Crystal & Space group & System & Method & Surface formation energy [J m-2] \\
\hline
hexagonal Mo$_{2}$CSi (11-20) surface & #187 & film 4.4 angstroms in thickness & r2SCAN+SOC & 2.54 \\